Calculated properties

We ran GFN1-xTB (tight binding) on tetragonal ordered Ga0.75Al0.25P (P-4m2) and found that its polycrystalline shear modulus in the Voigt-Reuss-Hill approximation is 34.38 GPa, its Hill-averaged Young's modulus is 88.56 GPa, its single-crystal elastic constant C11 is 120.7 GPa, its single-crystal elastic constant C12 is 35.40 GPa, its single-crystal elastic constant C13 is 52.98 GPa and its single-crystal elastic constant C33 is 102.3 GPa. When monoclinic CoNi3GeSi3 (Pm) is calculated with GFN1-xTB (tight binding) (remark: doubtful: it relaxed to a cell whose proportions differ from the given one's by over 8%), the polycrystalline shear modulus in the Voigt-Reuss-Hill approximation is 41.77 GPa and the Hill-averaged Young's modulus is 110.9 GPa. When B5N4P (R3m) is calculated with PET-MAD-S 1.6 (machine-learned potential), the polycrystalline shear modulus in the Voigt-Reuss-Hill approximation is 260.9 GPa, the Hill-averaged Young's modulus is 603.3 GPa, the single-crystal elastic constant C11 is 590.6 GPa, the single-crystal elastic constant C12 is 103.2 GPa, the single-crystal elastic constant C13 is 112.6 GPa and the single-crystal elastic constant C33 is 828.4 GPa. When CdI2-type hafnium(IV) selenide is calculated with PBE+D3(BJ), the polycrystalline shear modulus in the Voigt-Reuss-Hill approximation is 27.17 GPa, the Hill-averaged Young's modulus is 65.42 GPa, the single-crystal elastic constant C11 is 120.4 GPa, the single-crystal elastic constant C12 is 23.57 GPa and the single-crystal elastic constant C13 is 8.94 GPa. When tetragonal Ba2GaTaO6 (P4/mmm) is calculated with DFT-PBE, the polycrystalline shear modulus in the Voigt-Reuss-Hill approximation is 92.63 GPa, the Hill-averaged Young's modulus is 228.8 GPa, the single-crystal elastic constant C11 is 296.6 GPa, the single-crystal elastic constant C12 is 95.00 GPa and the single-crystal elastic constant C13 is 89.66 GPa. We ran MACE-MPA-0 (machine-learned potential) on monoclinic H2InCrO4 (Pm) and found that its polycrystalline shear modulus in the Voigt-Reuss-Hill approximation is 78.00 GPa, its Hill-averaged Young's modulus is 196.2 GPa, its Poisson's ratio from the Hill-averaged bulk and shear moduli is 0.258, its polycrystalline longitudinal sound velocity is 6.760 km s⁻¹, its transverse wave speed c_T in a polycrystalline solid is 3.863 km s⁻¹ and its Debye temperature from elastic constants is 608.9 K. We ran DFT-PBE on hexagonal ordered InGa0.5Al0.5Se3 (P-6m2) (remark: doubtful) and found that its polycrystalline shear modulus in the Voigt-Reuss-Hill approximation is 18.91 GPa, its Hill-averaged Young's modulus is 51.06 GPa, its single-crystal elastic constant C11 is 78.27 GPa, its single-crystal elastic constant C12 is 59.80 GPa, its single-crystal elastic constant C13 is 32.03 GPa and its single-crystal elastic constant C33 is 107.0 GPa. We ran SevenNet-0 (machine-learned potential) on trigonal MgHg2S2Se (P3m1) and found that its polycrystalline shear modulus in the Voigt-Reuss-Hill approximation is 10.11 GPa, its Hill-averaged Young's modulus is 28.16 GPa, its single-crystal elastic constant C11 is 62.94 GPa, its single-crystal elastic constant C12 is 35.96 GPa, its single-crystal elastic constant C13 is 31.63 GPa and its single-crystal elastic constant C33 is 69.17 GPa. When trigonal MgCoO2 (P3m1) is calculated with CHGNet 0.3.0 (machine-learned potential) (remark: not the ground state), the polycrystalline shear modulus in the Voigt-Reuss-Hill approximation is 28.70 GPa, the Hill-averaged Young's modulus is 77.97 GPa, the single-crystal elastic constant C11 is 132.2 GPa, the single-crystal elastic constant C12 is 76.81 GPa, the single-crystal elastic constant C13 is 71.95 GPa and the single-crystal elastic constant C33 is 120.9 GPa. When In3GaPSb3 (Pmm2) is calculated with DFT-PBEsol, the polycrystalline shear modulus in the Voigt-Reuss-Hill approximation is 24.52 GPa and the Hill-averaged Young's modulus is 63.15 GPa. When trigonal SnGe2S3 (P-3m1) is calculated with SevenNet-l3i5 (machine-learned potential), the polycrystalline shear modulus in the Voigt-Reuss-Hill approximation is 28.98 GPa, the Hill-averaged Young's modulus is 74.66 GPa, the single-crystal elastic constant C11 is 95.69 GPa, the single-crystal elastic constant C12 is 35.48 GPa, the single-crystal elastic constant C13 is 46.94 GPa and the single-crystal elastic constant C33 is 78.97 GPa. When PbSb (Fm-3m) is calculated with PET-OMat-S (machine-learned potential), the polycrystalline shear modulus in the Voigt-Reuss-Hill approximation is 7.20 GPa, the Hill-averaged Young's modulus is 20.29 GPa, the single-crystal elastic constant C11 is 78.92 GPa, the single-crystal elastic constant C12 is 16.49 GPa, the single-crystal elastic constant C44 is 0.86 GPa and the Poisson's ratio from the Hill-averaged bulk and shear moduli is 0.409. We ran DFT-r2SCAN on trigonal Ga2AlP2Sb (P3m1) and found that its polycrystalline shear modulus in the Voigt-Reuss-Hill approximation is 45.69 GPa, its Hill-averaged Young's modulus is 113.9 GPa, its single-crystal elastic constant C11 is 143.2 GPa, its single-crystal elastic constant C12 is 43.47 GPa and its single-crystal elastic constant C13 is 36.01 GPa. As measured, SiO2 (P3221) has a shear modulus of 45 GPa (quartz), a Young's modulus of 76 GPa (quartz, single crystal, whisker, tensile along whisker axis), a C11 of 86 GPa (quartz, single crystal, adiabatic), a C12 of 7.04 GPa (quartz, single crystal), a C13 of 11.9 GPa (α quartz, single crystal) and a C33 of 107 GPa (quartz, single crystal). When α-quartz silicon(IV) oxide is calculated with Vashishta (force field), the polycrystalline shear modulus in the Voigt-Reuss-Hill approximation is 27.35 GPa, the Hill-averaged Young's modulus is 66.31 GPa, the single-crystal elastic constant C11 is 68.82 GPa, the single-crystal elastic constant C12 is 19.63 GPa, the single-crystal elastic constant C13 is 22.95 GPa and the single-crystal elastic constant C33 is 77.98 GPa. We ran PET-OMat-S (machine-learned potential) on trigonal AuCuSbBi (P3m1) and found that its polycrystalline shear modulus in the Voigt-Reuss-Hill approximation is 16.45 GPa, its Hill-averaged Young's modulus is 45.96 GPa, its single-crystal elastic constant C11 is 94.68 GPa, its single-crystal elastic constant C12 is 68.99 GPa, its single-crystal elastic constant C13 is 55.50 GPa and its single-crystal elastic constant C33 is 117.1 GPa. When tetragonal Al3As2Sb (I-4m2) is calculated with PET-MAD-S 1.6 (machine-learned potential), the polycrystalline shear modulus in the Voigt-Reuss-Hill approximation is 35.16 GPa, the Hill-averaged Young's modulus is 88.56 GPa, the single-crystal elastic constant C11 is 112.8 GPa, the single-crystal elastic constant C12 is 24.67 GPa, the single-crystal elastic constant C13 is 45.83 GPa and the single-crystal elastic constant C33 is 93.23 GPa.